DFT results

With r2SCAN+rVV10, we obtain for Ag2BaKTe4 (space group No. 107) a potassium 3p occupation number per atom of 6.0, a centroid of the occupied K 3p PDOS (E_F = 0) of -13.98 eV, a silver 4d occupation number per atom of 9.9, a centroid of the occupied Ag 4d PDOS (E_F = 0) of -4.03 eV, a barium 5p occupation number per atom of 6.0 and a centroid of the occupied Ba 5p PDOS (E_F = 0) of -13.39 eV.